adatom-bearing Ni(111), added Ni atom (originally bonded to 3 Ni) carrying 2 tfac (tfac = trifluoroacetylacetonate), surface area of 1.30 nm² per cell by r²SCAN+rVV10 (remark: crowded by its periodic images) → Bader charge of the Ni atom 0.99 e, total Bader charge of the ligands -2.74 e, outward displacement of the Ni atom 0.24 Å, length of the Ni atom's shortest bond to the surface 2.45 Å, number of the Ni atom's remaining bonds to the surface 2